Computed values

When a Ru dopant on a Si site in 3C-SiC (No. 216) (1 × 10²⁰ neutral defects per cubic centimeter) is calculated with HSE06 (partly with r2SCAN force constants) + T-matrix and Boltzmann transport (remark: the same calculation in r2SCAN missed its lab check; from a small supercell, whose images affect the defect strongly), the mean phonon-defect scattering rate (2 THz) is 0.73 ns⁻¹, the mean phonon-defect scattering rate (3 THz) is 8.2 ns⁻¹, the mean phonon-defect scattering rate (4 THz) is 200 ns⁻¹, the mean phonon-defect scattering rate (6 THz) is 94 ns⁻¹, the mean phonon-defect scattering rate (8 THz) is 69 ns⁻¹ and the mean phonon-defect scattering rate (12 THz) is 72 ns⁻¹.